acid hydrolysis of the Si–Si bond in the silicon cluster model SiH₂(OH)-SiH₃ by H₃O⁺ in aqueous solution, direct reaction in 1 M etchant without forming an adduct, 3 extra explicit solvent waters / LC-ωPBE-D3(BJ)/SMD//B3LYP-D4 (remark: this method missed its lab check; the change with temperature is unreliable; probably too high, as the hydronium must stay beside the bond) / common logarithm of the transition-state theory (TST) rate per bond per second in 1 molar etchant at 80 °C: -13.7 / common logarithm of the transition-state theory (TST) rate per bond per second in 1 molar etchant at 160 °C: -10.6